| compound | space group | case | theory | remark | result |
|---|---|---|---|---|---|
| a free-standing (010) film of 6 cation layers cut from monoclinic (P21/c) ZrO2 | - | at -1.5% biaxial strain, bare | HSE06 on r2SCAN+rVV10 geometries | not checked against measurements; the k-mesh can miss a band edge | depth of the bulk conduction band minimum below the mean vacuum level of the two faces 3.64 eV |
| clean Cu(110) surface after uptake of 1.4 S atoms/nm² | - | reaction H2S(g) → S(surface) + H2(g), A = 0.72 nm² per surface cell | RPBE//r2SCAN+rVV10 | r2SCAN+rVV10 missed its lab check | mean energy of reaction for building up this coverage from zero -1.20 eV |
| the gas-phase reaction Hf(CH3)2Cp2 + cyclo[NHSiH2NHSiH2] → Hf(cyclo[NSiH2NHSiH2])(CH3)2Cp + CpH | - | second reactant: a molecular model of a silazane ring of two Si; surface modeled: silicon nitride | transition-state theory with Eckart tunneling on PW6B95-D3(BJ)//ωB97X-D3(BJ) | not checked against measurements; a structure keeps a stray imaginary mode | decadic logarithm of the reaction rate constant in cm³ per molecule per second at 100 °C in the high-pressure limit -32.6; decadic logarithm of the reaction rate constant in cm³ per molecule per second at 200 °C in the high-pressure limit -29.1; decadic logarithm of the reaction rate constant in cm³ per molecule per second at 300 °C in the high-pressure limit -26.7; decadic logarithm of the reaction rate constant in cm³ per molecule per second at 400 °C in the high-pressure limit -25.0 |
| Zr_S in free-standing monolayer 1T-ZrS2 | - | - | r2SCAN+rVV10 + spin-orbit coupling | a carrier spreads over the cell; the same atoms are lower as another defect; such values missed their lab check | (+1/0) level relative to the valence band maximum 1.24 eV; (+1/0) level's depth below the conduction band minimum 0.25 eV; position of the +1/0 defect transition level relative to E_vac -5.51 eV; (0/-1) level relative to the valence band maximum 1.65 eV; (0/-1) level's depth below the conduction band minimum -0.16 eV; position of the 0/-1 defect transition level relative to E_vac -5.11 eV |
| interstitial O in a heterostructure of monoclinic HfO2(010) between TiN(001) electrodes carrying 7.5 extra O per square nanometre | - | in the outermost atomic layer of the electrode at interface 1, areal density 9.4×10¹³ cm⁻² | DFT (r2SCAN) | one site in one model; the defect moves or rebonds away from this site; includes a wider rearrangement of the stack; only its sign was checked against measurements | shift in electron barrier height (positive if the EWF increases) -0.01 eV |
| transition state of the gas-phase ligand exchange MoCp(CO)2(NO) + AlCl3 → MoCl(CO)2(NO) + AlCpCl2 | - | singlet pathway, elementary step 1 of 2 | ωB97X-D3(BJ) | - | r(Al–C) for the bond made in the reaction 2.06 Å; Mayer bond index of the Al-C bond that the reaction creates 0.62 |
| adsorbate-free Si(001)-2×1 with one Sb atom on the nearest crystallographically similar top site not bonded to the site | - | reaction AsH3(g) → AsH2* + H* (dissociative adsorption) at the two atoms of one dimer (bare Si and bare Si), lateral cell area of 2.36 nm² | RPBE//r2SCAN+rVV10 | r2SCAN+rVV10 missed its lab check on barriers | barrier height referenced to the adsorbed state 0.50 eV; relative energy of the transition state (zero = separated reactants) 0.14 eV; reverse barrier 2.05 eV |
| Ta(HI)NI2* → TaNI2* + HI* on the N-terminated ε-TaN(10-11) surface | - | - | harmonic transition-state theory on rev-vdW-DF2 | this method missed its lab check on barriers; the saddle is mainly another motion than the bond's breaking; further bonds break past the saddle | log10 k_f(200 °C) in s⁻¹ 10.1; log10 k_f(300 °C) in s⁻¹ 10.5; log10 k_f(400 °C) in s⁻¹ 10.8; log10 of the site-normalized backward rate constant in s⁻¹ at unit coverages, 300 °C 5.0 |
| gas-phase dissociative electron attachment e⁻ + Mg(OH)(OtBu) → Mg(OH)⁻ + OtBu | - | - | ωB97M-V//ωB97X-D3(BJ) | not checked against measurements | thermodynamic energy threshold E_thr at 0 K 2.97 eV |
| platinum dialuminide | Fm-3m | 0.2 at.% Al-rich | RPBE + transition-state theory with r2SCAN vibrations | the same calculation in r2SCAN missed its lab check on diffusion in compounds; a lower path may exist | -d ln D/d(1/k_BT) at 300 °C, D being the net-transport (not tracer) diffusivity of Al 1.35 eV; log10 D_Al (cm²/s) at 100 °C, net transport, not tracer -20.4; log10 D_Al (cm²/s) at 300 °C, net transport, not tracer -14.0; log10 D_Al (cm²/s) at 400 °C, net transport, not tracer -12.2 |
| [BF(OH)3]- (solvent: water) | - | tetrahedral, spin multiplicity 1 | B3LYP-D4/C-PCM with no outer waters | - | harmonic frequency of the highest-energy normal mode 3822 cm-1 |
| zirconium | P6_3/mmc | silver at a substitutional site (Ag(Zr)) | optB86b-vdW on r2SCAN geometries | not checked against measurements | dissolution energy of Ag, referenced to bulk Ag 0.08 eV |
| reaction RuH2(PF3)4(g) + 1/4 (CH3)3CNH2(g) → Ru(s) + 4 PF3(g) + CH4(g) + 1/4 NH3(g) | - | - | CCSD(T) with measured sublimation enthalpies | - | ΔH_rxn(298 K) 1.72 eV |
| gaseous RuI2(CO) | - | name: carbonyldiiodoruthenium | ωB97M-V//ωB97X-D3(BJ) | the singlet is spin-contaminated, so the true gap may differ much | singlet energy relative to the triplet (without ZPE) 0.25 eV |
| SiO2(101) (α-cristobalite, single SiOH: 4.9 nm⁻²) | - | surface Si atom (bonded to 4 O, and to N of the adsorbate; 1.2 Å below the adsorbate-free surface's top heavy atom) beside the adsorbed product of the step O-Hf(NEtMe)3* + N2H4 → O-Hf(NEtMe)2(NHNH2)* + HNEtMe (earlier: Hf(NEtMe)4 binds at O-H and loses NEtMe as HNEtMe), adsorbed at an areal density of 0.61/nm² | r2SCAN on r2SCAN+rVV10 geometries | the product may have lower forms | ground-state QTAIM charge of Si 3.23 e; Bader charge on core-ionised Si, counting the hole's positive charge 3.38 e |
| 4-layer stack of BN in Ab Ca Bc Cb stacking | - | stacking listed bottom to top, anions in uppercase | rev-vdW-DF2 with spin-orbit coupling | not checked against measurements | electrostatic potential offset of layer 2 relative to layer 1 (averaged over each layer's atoms, layers labelled from the bottom) -108.0 mV; electrostatic potential offset of layer 3 relative to layer 2 (averaged over each layer's atoms, layers labelled from the bottom) -138.0 mV; electrostatic potential offset of layer 4 relative to layer 3 (averaged over each layer's atoms, layers labelled from the bottom) -30.5 mV |
| ferroelectric Pca2_1 ZrO2(111) film sandwiched between N-terminated MoN(0001) electrodes under short-circuit conditions | - | abrupt single-domain model, 6 cation planes across the film, NiAs-type MoN lattice-matched to the film by strain, polarization (cubic fluorite reference) pointing toward higher plane numbers | r2SCAN+rVV10 | not checked against measurements; an electrode reconstructed; the film became distorted at an interface | Bader charge averaged over the cations in cation plane 1 2.67 e; Bader charge averaged over the cations in cation plane 2 2.69 e; Bader charge averaged over the cations in cation plane 3 2.69 e; Bader charge averaged over the cations in cation plane 4 2.68 e; Bader charge averaged over the cations in cation plane 5 2.68 e; Bader charge averaged over the cations in cation plane 6 2.65 e |
| substitutional Mo at one S site next to a vacant S site in the same S plane of freestanding single-layer 2H-MoS2 | - | - | r2SCAN+rVV10 | not checked against measurements | association energy (energy released on pairing) for neutral defects 0.52 eV |
| amorphous In-Ga oxide (In:Ga = 3:1) | - | 12 non-hydroxyl O atoms (those within 4 Å of the defect) at interstitial H (charge +1; as a hydroxyl; nearest metals In at 2.5 Å, In at 2.7 Å, In at 2.7 Å, Ga at 2.8 Å and Ga at 2.9 Å) | DFT (r2SCAN) | not checked against measurements; a learned potential made the glass; includes a lasting rearrangement of the glass; without the cell's charged background, about 0.2 eV higher per unit of positive charge | average initial-state O 1s BE shift vs. the same atoms in the defect-free cell 0.08 eV |
| gaseous SnCl2(thf) | - | name: dichloro(tetrahydrofuran)tin | binary-encounter-Bethe (BEB) theory on Hartree-Fock orbitals with an ωB97M-V threshold | not checked against measurements | total electron ionization cross section at 70 eV 20.9 Å²; total electron ionization cross section at 100 eV 20.2 Å²; total electron ionization cross section at 200 eV 15.9 Å²; total electron ionization cross section at 500 eV 9.22 Å²; total electron ionization cross section at 1000 eV 5.56 Å² |
| isolated neutral Ni–Ge atom pair | - | lowest potential curve found, separated-atom asymptote set to zero | scalar-relativistic r2SCAN | not checked against measurements | E_int at R = 2 Å -2.768 eV |
| an adatom of Pt on free-standing monolayer 1T-HfS2 | - | - | rev-vdW-DF2 | such values missed their lab check | (+2/+1) level relative to the valence band maximum -0.47 eV; (+2/+1) level's depth below the conduction band minimum 1.69 eV; position of the +2/+1 defect transition level relative to E_vac -6.99 eV; (+1/0) level relative to the valence band maximum -0.03 eV; (+1/0) level's depth below the conduction band minimum 1.25 eV; position of the +1/0 defect transition level relative to E_vac -6.55 eV |
| iridium | Fm-3m | chlorine in an interstitial position (Cl(i)), P_Cl2 = 1 bar, solid solution only, compounds not considered | r2SCAN+rVV10 on rescaled r2SCAN geometries | not checked against measurements; the small cell strains the interstitial, raising its energy | common logarithm of the equilibrium Cl-to-host atom ratio in solid solution at 100 °C -116.9; common logarithm of the equilibrium Cl-to-host atom ratio in solid solution at 400 °C -67.0; common logarithm of the equilibrium Cl-to-host atom ratio in solid solution at 800 °C -43.9 |
| o-HfO2 (Pca2₁, polar) | - | epitaxially strained to the (001) plane of the polar phase at 0% biaxial strain, in its own lowest-energy orientation | DFT (LDA) | not checked against measurements | energy referenced to the polar Pca21 film 0.0 meV per formula unit |
| trinickel silicide | Pm-3m | antiphase domain boundary on (111), displacement vector 1/2[1-10] | DFT (r2SCAN) | rough | excess volume per unit fault area, ΔV/A 0.04 Å |
| an isolated pair of neutral Pb and Bi atoms | - | lowest electronic state found, head-on collision, by centre-of-mass energy | scalar-relativistic Hartree-Fock | not checked against measurements; lacks spin-orbit coupling, which matters here | minimum interatomic separation R_min in a collision at 1 eV 2.420 Å; minimum interatomic separation R_min in a collision at 3 eV 2.204 Å; minimum interatomic separation R_min in a collision at 10 eV 1.925 Å; minimum interatomic separation R_min in a collision at 30 eV 1.654 Å; minimum interatomic separation R_min in a collision at 100 eV 1.357 Å |
| B19 CdAu | Pmma | (011)-oriented single crystal, current in the (011) plane at 90° to [100], completely diffuse boundary scattering at the surfaces | r2SCAN + a Boltzmann size-effect model | not checked against measurements; its bulk resistivity comes from a calculation that missed its lab check | resistivity at 295 K for a film thickness of 5 nm 15.4 μΩ-cm; resistivity at 295 K for a film thickness of 10 nm 11.9 μΩ-cm; resistivity at 295 K for a film thickness of 20 nm 10.1 μΩ-cm |
| amorphous In-Ga-Zn-O (In:Ga:Zn = 3:1:2) | - | In atom (bonded to 5 O; 3.78 Å from the defect) at an O vacancy holding two H (charge 0; as two H on metals; the missing O was bonded to 2 In and 1 Ga; nearest metals In at 1.8 Å, Ga at 2.1 Å, In at 2.4 Å, Ga at 3.1 Å and Zn at 3.4 Å) | DFT (r2SCAN) | such values missed their lab check, which had only other elements; a learned potential made the glass; includes a lasting rearrangement of the glass | ¹¹⁵In NQCC (C_Q) -382 MHz; quadrupole asymmetry parameter η 0.18 |
| hydroxylated α-Al2O3(0001) surface with 15.3 bridging OH groups per nm² | - | band of the O-H stretch of OH bonded to two Al (the higher in wavenumber of 2 such; 7 modes per cell), A_cell = 1.4 nm² | r2SCAN+rVV10 | - | mean bond distance of the stretching bonds 0.957 Å; longitudinal interatomic force constant (Cartesian IFC) of the bond 51.1 eV/Å² |
| deposition of Mo(s) from MoCl4(g) and 2/3 B2H6(g), releasing 4/3 BCl3(g) and 2 H2(g) | - | - | optB88-vdW//rev-vdW-DF2 | this method missed its lab check, putting depositions too far uphill | ΔE_elec of reaction -1.15 eV; thermodynamic driving force as ΔG of reaction at 200 °C, each gas at 1 bar -2.14 eV; thermodynamic driving force as ΔG of reaction at 300 °C, each gas at 1 bar -2.30 eV; thermodynamic driving force as ΔG of reaction at 400 °C, each gas at 1 bar -2.46 eV |
| HfZrO4 | Pc | interstitial N, polar orthorhombic phase, Hf and Zr in alternate (001) planes, charge 0, spin 1/2, about C1 symmetry, nucleus: Hf with 6 O at 2.06 to 2.24 Å and 1 N at 2.11 Å, 2.11 Å from the atom with the most spin | hybrid DFT (HSE06) | the isotropic part lacks core polarization | principal component of A(¹⁷⁷Hf) with the smallest absolute value -0.30 MHz; ¹⁷⁷Hf HFC principal value A_ii (second largest in magnitude) 1.05 MHz; largest-magnitude principal value of the ¹⁷⁷Hf hyperfine tensor 6.66 MHz |
| isolated neutral Ar–Cr atom pair | - | lowest potential curve found, separated-atom asymptote set to zero | scalar-relativistic PBE0 | not checked against measurements | E_int at R = 0.5 Å 878.1 eV; E_int at R = 0.6 Å 518.1 eV; E_int at R = 0.7 Å 308.1 eV; E_int at R = 0.8 Å 181.9 eV; E_int at R = 0.9 Å 114.3 eV; E_int at R = 1 Å 76.61 eV |